DFT results

Task: estimate the DFT-HSE06 result for a (100)-oriented surface of strontium zinc oxide (space group Pnma, #62) (8.7 Å thick film).
Answer: ionization energy 5.93 eV

Q: What does rMS-RPBEl give for a sheet of Mo2SeTe3 (space group C2/m) (1 layer) (remark: doubtful)?
A: The ionization energy is 4.75 eV.

Task: estimate the AM05 result for a (101)-oriented surface of cesium hydrosulfide (space group I4/m, #87) (12.0 Å thick film).
Answer: ionization energy 3.95 eV

Q: What does DFT-PBEsol give for a (010)-oriented surface of wolframite-type magnesium molybdate (space group P2/c, #13) (11.4 Å thick film)?
A: The ionization energy is 6.88 eV.

Q: What does DFT (LDA) give for a (100)-oriented surface of HgPb<sub>2</sub>S<sub>3</sub> (space group C2/m, #12) (18.0 Å thick film)?
A: The ionization energy is 4.71 eV.

Task: estimate the DFT-HSE06 result for a (001)-oriented surface of cadmium diarsenide (space group P2<sub>1</sub>/c, #14) (8.2 Å thick film).
Answer: ionization energy 4.87 eV

Q: What does r2SCAN+D3(BJ) give for a (001)-oriented surface of α-silver metavanadate (space group C2/c, #15) (5.3 Å thick film)?
A: The ionization energy is 7.20 eV.

Q: What does DFT-r2SCAN give for a (110)-oriented surface of chalcopyrite CdSb<sub>2</sub>Sn (4.6 Å thick film)?
A: The ionization energy is 5.14 eV.